Simulation summary

Cs2KZn3As3 (P-62m) by r²SCAN+rVV10 → Debye mean of the sound speeds 2.37 km/s, highest sound speed in any direction 4.54 km/s, lowest sound speed in any direction 1.68 km/s, acoustic impedance of a polycrystal 17.5 MRayl, least lattice thermal conductivity at 300 K by Cahill's model 0.47 W/(m K)
Cs$_2$MgGe$_4$ (F$\bar{4}$3m), temperature: 300, doping: 20 by a constant relaxation time in r²SCAN with spin-orbit coupling → Seebeck coefficient with 10²⁰ electrons per cm³ at 300 K from the bands alone -91 μV/K, Seebeck coefficient with 10²⁰ holes per cm³ at 300 K from the bands alone 375 μV/K